Ta2Nb2C3 (C2/m, monoclinic) was studied in phonons alone in PBEsol, at 300 K, where its mean free path of electrons at 300 K equals 7.6 nm.

Within Eliashberg theory (on r2SCAN's linear response, with PBEsol's spin-orbit correction), Hf2Sb3Te (Cm, monoclinic) is found to have a product of λ and the phonons' mean square energy in r2SCAN, with any correction for spin-orbit coupling of 96 meV² and a logarithmic mean energy of the phonons that couple in r2SCAN, with any correction for spin-orbit coupling of 12.2 meV.

Within HSE06 hybrid DFT, K3AlO3 (C2/m, monoclinic) is found to have a computed band gap of 4.61 eV.

Within r2SCAN meta-GGA, VS (P63/mmc, hexagonal) is found to have a density of 4.39 g/cm³, an energy above competing phases of -103 meV/atom and a cohesive energy of 5.12 eV/atom. Experiment gives VS (P63/mmc) a density of 4.89 g/cm³ (hexagonal, theoretical density).

Within G₀W₀@r2SCAN, Ag2HgSiSe2S2 (C2) is found to have an electrons' onset of fast impact ionisation by G0W0 of 6.57 eV, a computed band gap by G0W0, as the ionisation rates use it of 1.30 eV, a holes' onset of fast impact ionisation by G0W0 of 4.7 eV and a lifetime of electrons 15 eV above the conduction bottom by G0W0 of 0.70 fs.

spinel ZnMn2O4 was studied in r2SCAN meta-GGA, where its density equals 5.28 g/cm³, its energy above competing phases equals -14 meV/atom and its cohesive energy equals 4.75 eV/atom. In the lab, it shows a density of 5.18 g/cm³ (hetaerolite).

Within HSE06 hybrid DFT, La4Al2O9 (P21/c, monoclinic) is found to have a volume of 15.7 Å³/atom.

Within rev-vdW-DF2, NaBi3O4Cl2 (Amm2) is found to have a volume of 18.6 Å³/atom.

Within r2SCAN+rVV10, FeSi-type RuGe is found to have a shear modulus of 93 GPa and a Young's modulus of 242 GPa.

Within r2SCAN+U, V2SiO5 (Fddd, orthorhombic) is found to have a free path beyond which half of the heat is carried at 300 K by the Boltzmann equation in r2SCAN+U of 19.4 nm, a share of the heat-carrying phonons' scattering that is by four-phonon collisions at 300 K by the Boltzmann equation in r2SCAN+U of 6.8 % and a share of the lattice thermal conductivity in r2SCAN+U at 300 K that is left in grains of 50 nm of 63.8 %.

Sr2CaMoO6 (I4/m, tetragonal) was studied in r2SCAN+rVV10, where its energy of formation equals -2.98 eV/atom.

Within r2SCAN meta-GGA, langasite-type Ca3Al3NbSi2O14 is found to have a lattice thermal conductivity along a at 300 K by the Boltzmann equation in r2SCAN of 1.69 W/(m K), a lattice thermal conductivity along b at 300 K by the Boltzmann equation in r2SCAN of 1.69 W/(m K), a lattice thermal conductivity along c at 300 K by the Boltzmann equation in r2SCAN of 2.10 W/(m K), a free path beyond which half of the heat is carried at 300 K by the Boltzmann equation in r2SCAN of 1.6 nm, a mean lattice thermal conductivity with one isotope of each element at 300 K by the Boltzmann equation in r2SCAN of 1.85 W/(m K) and a share of the heat-carrying phonons' scattering that is by four-phonon collisions at 300 K by the Boltzmann equation in r2SCAN of 19.0 %.